Formula, Case, Functional, Remark, Result
reaction Pt(CH3)2(Cp)* → Pt(CH3)(Cp)* + CH3* on Pt(111), -, optB88-vdW//rev-vdW-DF2, "this method puts whole depositions too far uphill; an adsorbate's ring lies on the surface, and has nearly left its metal", reaction energy with each species adsorbed separately -0.24 eV
reaction Ni(CH3N(CH3)CH2CHN(CH3)CH3)* → Ni* + CH3N(CH3)CH2CHN(CH3)CH3* on Ni/Si-terminated NiSi(010) (axes b < a < c), -, RPBE//rev-vdW-DF2, this method puts whole depositions too far uphill, reaction energy with each species adsorbed separately 0.18 eV
the reaction ZrHI3* + H* → ZrI3* + H2* on Al-terminated D023-ZrAl3(110), -, RPBE//rev-vdW-DF2, this method puts whole depositions too far uphill, reaction energy with each species adsorbed separately 0.75 eV
Ru(10-10) with 1.1 Cl per nm² on its terrace, "etch step *RuO3 + *Cl → RuO3Cl(g) (the Ru is an adatom, and takes Cl from the terrace), 0.92 nm² cell", RPBE//r2SCAN+rVV10, not checked against measurements; its electronic state is in doubt; r2SCAN+rVV10's magnetism here may be an artefact, surface reaction energy before product desorption 0.26 eV
BH3* + I* -> BH2* + HI* on Cu (111), -, r2SCAN+rVV10//rev-vdW-DF2, not checked against measurements, reaction energy with each species adsorbed separately 2.38 eV
dissociation of adsorbed TaCl into adsorbed Ta and Cl on Si-terminated TaSi2(10-12) precovered with 5.2 Cl per nm², 1.53 nm² cell, rev-vdW-DF2, "this method puts whole depositions too far uphill; the layer rearranges into a higher form than its reference, and a lower one may exist; the surface itself rearranges", reaction energy with each species adsorbed separately 1.55 eV
"a-SiCN:H (21 at.% H, Si46N32C26H28)", "reaction Si-N + HCl → Si-Cl + H-N of one molecule with one Si-N bond, at one 1.79 Å bond picked for a low product, with the attacked Si bonded to 1 H and 3 N, and the leaving N to 3 Si at angles of 89° and 120° to the bond", PBE0-D3(BJ) on r2SCAN+rVV10 geometries, the same calculation in r2SCAN+rVV10 missed its lab check on reaction energies; the glass is a bond-switching model; this glass's gap and easiest reactions may be those of defects, E(product) − E(empty glass) − E(free molecule) -1.61 eV
decomposition of adsorbed Ti(CH3CH(CH3)OH)(NH2) to adsorbed Ti(NH2) and CH3CH(CH3)OH species on the N/Ti-terminated (100) surface of TiN, -, RPBE//rev-vdW-DF2, this method puts whole depositions too far uphill, reaction energy with each species adsorbed separately 0.37 eV
amorphous ZnSnO3 network, "reaction Sn-O + H2 → Sn-H + H-O of one molecule with one Sn-O bond, at one 2.11 Å bond picked for a low transition state, with the attacked Sn bonded to 6 O, and the leaving O to 1 Zn and 2 Sn at angles of 116° and 133° to the bond", r2SCAN on r2SCAN+rVV10 geometries, the same calculation in r2SCAN+rVV10 missed its lab check on reaction energies; a learned potential made the glass; other bonds change too; the search is unsure in glasses with a metal; reducing the cations instead may be far more favourable; the molecule falls apart with no barrier; includes a lasting rearrangement of the glass, E(product) − E(empty glass) − E(free molecule) 0.46 eV
reaction Ni(CH2CHCH2)(Cp)* + H* → Ni(Cp)* + CH3CHCH2* on Al-terminated NiAl(100), -, RPBE//rev-vdW-DF2, this method puts whole depositions too far uphill, reaction energy with each species adsorbed separately -1.55 eV
hydrogen-terminated silicon (110) with one Si-H bond per top-layer atom, "etch step (*Si)(*SiH)SiH2 → the surface without it + SiH2(g) (SiH2 leaving; once the site has reacted with 1 H2), 1.25 nm² cell", r2SCAN+rVV10, this method missed its lab check on desorption, ΔEr (final state: separated products) 3.40 eV
dissociation of adsorbed SiCl2I into adsorbed SiCl2 and I on the Si/Ti-terminated Ti5Si3(0001) surface, -, optB88-vdW//rev-vdW-DF2, not checked against measurements; the program warned about an electronic state, reaction energy with each species adsorbed separately -1.48 eV